Computed values

Task: estimate the PBE0-D3(BJ) result for the gas-phase reaction ZrEt → Zr + Et (remark: a ground state's spin is unsure).
Answer: Zr-C internuclear distance to the outgoing ligand in the undissociated reactant 2.142 Å, total Mayer-Wiberg bond order to the leaving ligand 1.01, relaxed force constant of the cleaved bond, before cleavage 143 N/m, sum of Bader atomic charges over the leaving ligand in the reactant -0.51 e and vertical electronic dissociation energy (unrelaxed fragments) 276 kJ/mol

Q: What does PBE0-D3(BJ) give for the gas-phase reaction ZrMe(NMe2)3 → Zr(NMe2)3 + Me?
A: The Zr-C internuclear distance to the outgoing ligand in the undissociated reactant is 2.263 Å, the total Mayer-Wiberg bond order to the leaving ligand is 0.79, the relaxed force constant of the cleaved bond, before cleavage is 165 N/m, the sum of Bader atomic charges over the leaving ligand in the reactant is -0.60 e and the vertical electronic dissociation energy (unrelaxed fragments) is 358 kJ/mol.

Q: What does PBE0-D3(BJ) give for the gas-phase reaction Zr(iBu)(NMe2)3 → Zr(NMe2)3 + iBu?
A: The Zr-C internuclear distance to the outgoing ligand in the undissociated reactant is 2.270 Å, the total Mayer-Wiberg bond order to the leaving ligand is 0.77, the relaxed force constant of the cleaved bond, before cleavage is 158 N/m, the sum of Bader atomic charges over the leaving ligand in the reactant is -0.59 e and the vertical electronic dissociation energy (unrelaxed fragments) is 341 kJ/mol.